DFT results

With DFT-HSE06, we obtain for Hf2FePtSb2 (I-42d) (+1.2% biaxial strain in the (001) plane) an atomic volume of 20.0 Å^3/atom.